First-principles data

According to DFT (r2SCAN), a niobium substitutional on carbon (NbC) in 4H-SiC (lattice site of multiplicity 2 and Wyckoff letter a, bonded to 4 Si, bond lengths averaging 1.89 Å) (remark: this charge state isn't settled) has a shortest Nb–C separation, defect charge +3 of 2.23 angstrom and a displacement of Nb from the lattice site in charge state +3 of 1.03 angstrom.